First-principles data

1. La3YCo2In2 [Cm]: r2SCAN avg. distance from La to its 2 NNs 2.602 Å, avg. distance from Y to its 2 NNs 2.836 Å